Simulation summary

With DFT (PBEsol), we obtain for Ge2 Mo1 V1 Zr1 (No. 26) an electronic DOS in a window of about ±0.4 eV centered on the Fermi energy of 0.757 states/eV per atom, a G_H of 93.53 GPa, a Hill-averaged Young's modulus of 238.2 GPa, a maximum phonon frequency at Γ (simulation cell) of 309.5 cm^-1, an enthalpy of mixing ΔH_mix from the P4/mbm end members V₂MoGe₂ and Zr₂MoGe₂ of 62.63 meV/atom and a Poisson's ratio (Hill) of 0.273.
Calculations on neutral Vac(Pt) (next to 4 Pt, 4 Ta and 4 Zn) in Pt4 Ta1 Zn3 (No. 123) (32-atom simulation cell) with optB88-vdW yield an electronic DOS in a window of about ±0.4 eV centered on the Fermi energy of 0.373 states/eV per atom.